DFT results

We ran PBE on monoclinic Au₂BiS₃ [P2₁/c] and found that its hole effective mass (harmonic mean over directions) is 0.789 m0.